Calculated properties

At the PBE level, Pt6SiGe2 (P-6) (remark: doubtful: the cell and its end members may not have kept one structure) shows an energy of mixing from Pt2Ge and Pt2Si in the P-62m structure of 3.949 meV/atom.